a (0 1 0)-oriented RuBa2O2Se2 surface (space group C2/m, monoclinic) (film thickness 8.0 Å) was studied in HSE12s (remark: doubtful: it includes the strain energy of another functional's geometry), where its E_surf equals 0.7 J/m². Within DFT (PBEsol), the (100) surface of PdCuIn4 (space group I422) (6.6 Å film) is found to have an E_surf of 0.9 J/m².